Simulation summary

crystal  symmetry  method  electronic permittivity by r2SCAN
Ag3SI  R3  r²SCAN  7.56